DFT results

[ωB97M-V/SMD//B3LYP-D4] Si–H bond cleavage in the silicon cluster model Si(SiH3)2(OH)-H by OH⁻ in aqueous solution, plus 3 explicit H2O, etchant conc. 1 M, proceeding associatively (remark: this method missed its lab check; in ωB97M-V/SMD it lies below a neighboring minimum, so is no barrier from that side): relative Gibbs energy of the third transition state (hydrogen transfer, 25 °C, separated reactants = 0) = 25.0 kJ/mol
[r2SCAN-D4/SMD//B3LYP-D4] water attack on the SiN_x model cluster Si(NHSiH3)(NH2)2-NHSiH3 in the aqueous phase with rupture of the Si–N bond, in neat water with 3 additional explicit waters, associative route (remark: this method missed its lab check; in ωB97M-V/SMD it lies below a neighboring minimum, so is no barrier from that side): relative Gibbs energy of the third transition state (hydrogen transfer, 25 °C, separated reactants = 0) = 23.5 kJ/mol
[ωB97M-V/SMD//B3LYP-D4] aqueous cleavage of the Si-O bond of Si(OH)2-O in the ring Si(OH)2O(SiH2O)3 (a cluster model of SiO2) by H2PO4⁻, plus 3 explicit H2O, etchant conc. 1 M, proceeding associatively (remark: this method missed its lab check; in ωB97M-V/SMD it lies below a neighboring minimum, so is no barrier from that side): free energy at 25 °C of the third activated complex (cleavage of the Si-O bond) with the separated reactants taken as zero = 64.1 kJ/mol
[LC-ωPBE-D3(BJ)/SMD//B3LYP-D4] the aqueous cleavage of the Si-Ge bond of SiH2(GeH3)-GeH3 (a cluster model of SiGe) by HF with H3O⁺, 3 further explicit waters, etchant at 1 mol/L, its parts already together, associative path (remark: this method missed its lab check; in ωB97M-V/SMD it lies below a neighboring minimum, so is no barrier from that side): ΔG(separated reactants → TS3) at 25 °C with 2 H transfers in TS3 = 137.0 kJ/mol